Computed values

DFT-r2SCAN gives the (001) surface of Rh4Pd (Immm, no. 71) (6.7 Å film) a density of states within about 0.2 eV of the Fermi level of 1.979 states/eV per atom. DFT-PBEsol predicts that YZr5Zn6 (Immm, no. 71) has a bulk modulus of 107 GPa. DFT-PBEsol gives the point defect V_Te[0] (5-fold site) in Sr2HfTe4 (Pbam, no. 55) (28-atom cell) (remark: doubtful: the moment doesn't fit the electron count, so bands are partly filled on this k-mesh) a computed widest gap near the Fermi level of 0.661 eV and a computed gap between filled and empty levels of 0.000 eV. DFT-r2SCAN gives the (101) surface of Ag4Cu (P4/nmm, no. 129) (11.3 Å film) a surface energy of 1.08 J/m2. DFT-PBEsol predicts that Ca4Fe4P4C3N (I4mm, no. 107) has a net moment of 0.14 μB/atom. DFT-PBEsol predicts that the point defect P_V in Y2VO5 (C2/c, no. 15) (1 in 4) has a net spin moment of the cell of 4 μB and a largest spin moment on one atom of 0.948 μB. DFT-HSE06 predicts that the (110) surface of Bi2Ge2O7 (C2/m, no. 12) (17.0 Å film) has a surface energy of 0.40 J/m2. DFT-PBEsol gives LaV2Si2C (P4/mmm, no. 123) a density of states within about 0.4 eV of the Fermi level of 0.643 states/eV per atom.